Simulation summary

InAlPAs in R3m, +3% biaxial strain in the (0001) plane, other dimensions held
functional: HSE06
calculated band gap Eg: 1.6 eV